F adatom on Co(0001)
functional: RPBE//rev-vdW-DF2
remark: the same calculation in rev-vdW-DF2 missed its lab check on binding energies
harmonic Gibbs free energy of adsorption at 10 Pa and 200 °C: -2.85 eV
harmonic Gibbs free energy of adsorption at 10 Pa and 300 °C: -2.64 eV
harmonic Gibbs free energy of adsorption at 10 Pa and 400 °C: -2.43 eV

Co(tmeda)Cl2 adsorbed on Co/Si-terminated CoSi(100), tmeda: tetramethylethylenediamine
functional: r2SCAN+rVV10//rev-vdW-DF2
remark: the same calculation in rev-vdW-DF2 missed its lab check on binding energies; the energy of spin polarization is rev-vdW-DF2's; the slab's lower magnetic state isn't used
harmonic Gibbs free energy of adsorption at 10 Pa and 200 °C: -1.48 eV
harmonic Gibbs free energy of adsorption at 10 Pa and 300 °C: -1.13 eV
harmonic Gibbs free energy of adsorption at 10 Pa and 400 °C: -0.79 eV

CH3N(CH3)CHO on Cu(111)
functional: optB88-vdW//rev-vdW-DF2
remark: the same calculation in rev-vdW-DF2 missed its lab check on binding energies
harmonic Gibbs free energy of adsorption at 10 Pa and 200 °C: 0.51 eV
harmonic Gibbs free energy of adsorption at 10 Pa and 300 °C: 0.75 eV
harmonic Gibbs free energy of adsorption at 10 Pa and 400 °C: 1.00 eV

atomic I adsorbed on Si-terminated C54-TiSi2(111)
functional: rev-vdW-DF2
remark: this method missed its lab check on binding energies
harmonic Gibbs free energy of adsorption at 10 Pa and 200 °C: -1.48 eV
harmonic Gibbs free energy of adsorption at 10 Pa and 300 °C: -1.28 eV
harmonic Gibbs free energy of adsorption at 10 Pa and 400 °C: -1.08 eV

C2H4 on Rh(211)
functional: rev-vdW-DF2
remark: this method missed its lab check on binding energies
harmonic Gibbs free energy of adsorption at 10 Pa and 200 °C: -0.45 eV
harmonic Gibbs free energy of adsorption at 10 Pa and 300 °C: -0.20 eV
harmonic Gibbs free energy of adsorption at 10 Pa and 400 °C: 0.03 eV

MoO2Cl adsorbate on the silicon-terminated (112) face of tetragonal-phase MoSi2
functional: optB88-vdW//rev-vdW-DF2
remark: the same calculation in rev-vdW-DF2 missed its lab check on binding energies; the surface itself rearranges
harmonic Gibbs free energy of adsorption at 10 Pa and 200 °C: -3.26 eV
harmonic Gibbs free energy of adsorption at 10 Pa and 300 °C: -2.96 eV
harmonic Gibbs free energy of adsorption at 10 Pa and 400 °C: -2.67 eV

adsorbed Al(CH3)F2 on Al/Ir-terminated IrAl(110)
functional: rev-vdW-DF2
remark: this method missed its lab check on binding energies
harmonic Gibbs free energy of adsorption at 10 Pa and 200 °C: -0.66 eV
harmonic Gibbs free energy of adsorption at 10 Pa and 300 °C: -0.39 eV
harmonic Gibbs free energy of adsorption at 10 Pa and 400 °C: -0.12 eV

BH2N(C(CH3)(NCH3))(CH3) adsorbed on the Ni(111) surface
functional: optB88-vdW//rev-vdW-DF2
remark: the same calculation in rev-vdW-DF2 missed its lab check on binding energies
harmonic Gibbs free energy of adsorption at 10 Pa and 200 °C: -0.78 eV
harmonic Gibbs free energy of adsorption at 10 Pa and 300 °C: -0.46 eV
harmonic Gibbs free energy of adsorption at 10 Pa and 400 °C: -0.14 eV

SiI2 adsorbed on the Si-terminated TaSi2(10-12) surface
functional: optB88-vdW//rev-vdW-DF2
remark: the same calculation in rev-vdW-DF2 missed its lab check on binding energies; some starts fell apart, so it may be short-lived
harmonic Gibbs free energy of adsorption at 10 Pa and 200 °C: -0.83 eV
harmonic Gibbs free energy of adsorption at 10 Pa and 300 °C: -0.56 eV
harmonic Gibbs free energy of adsorption at 10 Pa and 400 °C: -0.29 eV

adsorbed HI on Al/Co-terminated CoAl(110)
functional: optB88-vdW//rev-vdW-DF2
remark: the same calculation in rev-vdW-DF2 missed its lab check on binding energies
harmonic Gibbs free energy of adsorption at 10 Pa and 200 °C: 0.44 eV
harmonic Gibbs free energy of adsorption at 10 Pa and 300 °C: 0.66 eV
harmonic Gibbs free energy of adsorption at 10 Pa and 400 °C: 0.87 eV

MoO3 on Mo(321)
functional: r2SCAN+rVV10//rev-vdW-DF2
remark: the same calculation in rev-vdW-DF2 missed its lab check on binding energies
harmonic Gibbs free energy of adsorption at 10 Pa and 200 °C: -6.57 eV
harmonic Gibbs free energy of adsorption at 10 Pa and 300 °C: -6.29 eV
harmonic Gibbs free energy of adsorption at 10 Pa and 400 °C: -6.01 eV

AlH3(N(CH3)3) adsorbed on Al-terminated Al3Ti(110)
functional: rev-vdW-DF2
remark: this method missed its lab check on binding energies
harmonic Gibbs free energy of adsorption at 10 Pa and 200 °C: -0.11 eV
harmonic Gibbs free energy of adsorption at 10 Pa and 300 °C: 0.16 eV
harmonic Gibbs free energy of adsorption at 10 Pa and 400 °C: 0.44 eV

HfBr4/HfSi(210) (Si termination, lattice parameters b < c < a)
functional: RPBE//rev-vdW-DF2
remark: the same calculation in rev-vdW-DF2 missed its lab check on binding energies
harmonic Gibbs free energy of adsorption at 10 Pa and 200 °C: 0.29 eV
harmonic Gibbs free energy of adsorption at 10 Pa and 300 °C: 0.57 eV
harmonic Gibbs free energy of adsorption at 10 Pa and 400 °C: 0.85 eV

F atom adsorbed on the Si-terminated (112) surface of tetragonal WSi2
functional: rev-vdW-DF2
remark: this method missed its lab check on binding energies
harmonic Gibbs free energy of adsorption at 10 Pa and 200 °C: -4.64 eV
harmonic Gibbs free energy of adsorption at 10 Pa and 300 °C: -4.43 eV
harmonic Gibbs free energy of adsorption at 10 Pa and 400 °C: -4.22 eV

HF adsorbed on the Si-terminated NbSi2(10-12) surface
functional: rev-vdW-DF2
remark: this method missed its lab check on binding energies
harmonic Gibbs free energy of adsorption at 10 Pa and 200 °C: 0.72 eV
harmonic Gibbs free energy of adsorption at 10 Pa and 300 °C: 0.91 eV
harmonic Gibbs free energy of adsorption at 10 Pa and 400 °C: 1.09 eV

H2 adsorbed on Si-terminated PtSi(011) (axes b < a < c)
functional: optB88-vdW//rev-vdW-DF2
remark: the same calculation in rev-vdW-DF2 missed its lab check on binding energies
harmonic Gibbs free energy of adsorption at 10 Pa and 200 °C: 0.64 eV
harmonic Gibbs free energy of adsorption at 10 Pa and 300 °C: 0.78 eV
harmonic Gibbs free energy of adsorption at 10 Pa and 400 °C: 0.91 eV